Co3Fe2Ni2Pt in R3m / revPBE (remark: doubtful: it includes the strain energy of another functional's geometry) / E_mix (ref. FeCo2Ni and FePt2Ni, both R3m): 38.15 meV atom⁻¹